r2SCAN+rVV10 run on β-PbO finished: shear modulus = 14.8 GPa, Young's modulus = 38.0 GPa, Poisson ratio = 0.28, density = 9.64 g/cm³, hydrostatic bulk modulus = 24.9 GPa, universal anisotropy index = 7.5; vs measured: density 9.63 g/cm³ (massicot), bulk modulus 23 GPa (massicot, compression)
r²SCAN run on Ru₂LaSiP (#107) finished: shear modulus = 89.4 GPa, Young's modulus = 217 GPa, Poisson ratio = 0.21, density = 7.61 g/cm³, hydrostatic bulk modulus = 114 GPa, universal anisotropy index = 0.85